At the AM05 level, a neutral missing gallium atom (v_Ga) in Cu₂GaAlO₄ (P3̄m1, No. 164) (32 atoms per supercell, pure elements as reference) (remark: doubtful: it includes the strain energy of another functional's geometry) shows a defect formation enthalpy ΔH_f of 7.00 eV.
According to WC, AlBAsSb(112̄0) (R3m, No. 160) (3.9 Å thick layer) (remark: doubtful: it includes the strain energy of another functional's geometry) has an E_surf of 0.28 J/m^2.
At the WC level, a neutral missing carbon atom (v_C) in carborundum (SiC) (Imm2, No. 44) (C-rich chemical potentials, 32 atoms per supercell, biaxial ε_∥ = -3% in (110)) (remark: doubtful: it includes the strain energy of another functional's geometry) shows a defect formation enthalpy ΔH_f of 4.04 eV.
At the PBE+D3(BJ) level, an atomically thin sheet of NbSeTe (P6₃mc, No. 186) (1L) shows an energy of cleavage of 0.61 J/m^2.
At the r2SCAN level, zinc-blende SiGe(110) (F4̄3m, No. 216) (9.8 Å thick hydrogen-passivated film) shows an electron affinity χ of 3.35 eV.
At the PBE level, C11b niobium disilicide(001) (16.4 Å thick layer) (remark: doubtful: it includes the strain energy of another functional's geometry) shows an E_surf of 1.76 J/m^2.
According to PBEsol, a neutral missing germanium atom (v_Ge) in phenacite-type trigermanium tetranitride (calculated in a cell of 28 atoms) has an average outward movement of the atoms coordinating the defect site of 0.003 Å and a largest displacement magnitude among host-lattice atoms of 0.374 Å.
At the PBEsol level, HgZn₃S₄ (P3m1, No. 156) shows an atomic volume of 20.7 Å3/atom.
According to LDA, HfZr₂S₆(112̄0) (P3̄m1, No. 164) (4.7 Å thick layer) has an ionization energy of 5.25 eV.
At the WC level, InGa₂PSb₂(010) (Imm2, No. 44) (8.6 Å thick layer) (remark: doubtful: it includes the strain energy of another functional's geometry) shows an E_surf of 0.58 J/m^2.
According to LDA, Ge₂SSe (Pmc2₁, No. 26) has an atomic volume of 20.9 Å3/atom.
According to PBE, MnB₂VO₆ (R3̄, No. 148) has an electronic DOS in a window of about ±0.4 eV centered on the Fermi energy of 0.361 states/eV per atom, a spin polarization near the Fermi level of 99.97 % and a maximum local spin moment of 3.884 μ_B.
According to PBEsol, FeCoNi₂(110) (Pmmm, No. 47) (4.0 Å thick layer) has an electronic DOS in a window of about ±0.2 eV centered on the Fermi energy of 1.011 states/eV per atom, a spin polarization near the Fermi level of -60.66 % and a maximum local spin moment of 2.771 μ_B.
According to PBEsol+D3, neutral antisite silicon on the phosphorus sublattice (Si_P) (site 3 of 3) in a sheet of silicon monophosphide (SiP) (calculated in a cell of 36 atoms) has a total magnetization of the cell of 1 μ_B and a maximum local spin moment of 0.192 μ_B.
According to PBE, GaAl₂PAs₂(100) (I4̄m2, No. 119) (8.0 Å thick layer) has an average nearest-neighbor distance ⟨d_NN⟩ of 2.411 Å, a geometric slab thickness excluding atomic radii of 6.565 Å and a minimum atomic pair distance r_min of 2.351 Å.
At the LDA level, a neutral missing nitrogen atom (v_N) (next to 1 P) in TiPN₃ (Amm2, No. 38) (30 atoms per supercell, pure elements as reference) (remark: doubtful: it includes the strain energy of another functional's geometry) shows a defect formation enthalpy ΔH_f of 2.41 eV.